Computed values

formula; case; functional; nearest-neighbor S-Al distance (shortest) [Å]; nearest-neighbor S-Sc distance (shortest) [Å]; segregation-induced normal expansion of the grain boundary, relative to the undecorated boundary [Å]
S on the Sc site at the Σ5 (310)[001] symmetric tilt grain boundary of L1_2 Al3Sc; 1.89 at/nm² of solute; DFT-r2SCAN; 2.34; 2.49; 0.26